r2SCAN+U+rVV10 predicts that β-NiUO4 has a hole mass in the lightest direction of 2.30 mₑ, a hole mass in the heaviest direction of 9.34 mₑ, a distance from the holes' edge to the other spin's of 0.00 eV and a holes' distance to the next band at their edge of 0.32 eV.
r2SCAN+rVV10 gives RaLaAuS3 (Cmcm, No. 63) a hole mass in the lightest direction of 0.51 mₑ, a hole mass in the heaviest direction of 1.94 mₑ, a distance from the holes' edge to the other spin's of 0.00 eV and a holes' distance to the next band at their edge of 0.14 eV.
a calculation of effective masses (r2SCAN on HSE06's structure, without spin-orbit coupling) gives Ruddlesden–Popper Ba3Zr2O7 a hole mass in the lightest direction of 2.66 mₑ, a hole mass in the heaviest direction of 4.67 mₑ, a density-of-states mass of the holes of 7.95 mₑ, a holes' distance to the next band at their edge of 0.19 eV, a holes' least distance to the next band, among the states near their edge of 0.00 eV and a distance from the holes' edge to the other spin's of 0.00 eV.
r2SCAN+rVV10 predicts that SrGaAlSe4 (P4/nbm, No. 125) has a hole mass in the lightest direction of 0.72 mₑ, a hole mass in the heaviest direction of 1.18 mₑ, a distance from the holes' edge to the other spin's of 0.00 eV and a holes' distance to the next band at their edge of 0.34 eV.